DFT results

HSE06 gives La2SeS3 [Imm2] an enthalpy of mixing ΔH_mix from the Immm end members LaSe2 and LaS2 of -12.68 meV/atom.